Calculated properties

According to GFN1-xTB (tight binding), Ge7Si5 in Cm (-3.6% biaxial strain in the (001) plane) has an energy relative to the unstrained cell of 25.87 meV/atom and a mean in-plane stress, positive in tension of -5.032 GPa.
According to PET-MAD-S 1.6 (machine-learned potential), NaLiNb2O6 in R3, #146 (+1.2% equibiaxial strain in (0001)) has an energy relative to the unstrained cell of 2.092 meV/atom and a mean in-plane stress, positive in tension of 2.345 GPa.
According to PBEsol, ordered Hf0.6Zr0.4N in C2/m, #12 (-1.6% axial strain in the [001] direction) (remark: doubtful: it includes the strain energy of another functional's geometry) has an energy relative to the unstrained cell of 0.078 meV/atom.
According to PET-MAD-S 1.6+D3(BJ) (machine-learned potential), a sheet of CaSn3O4 (+2% in-plane biaxial strain) has an energy relative to the unstrained cell of 5.617 meV/atom and a mean in-plane stress, positive in tension of 1.163 N/m.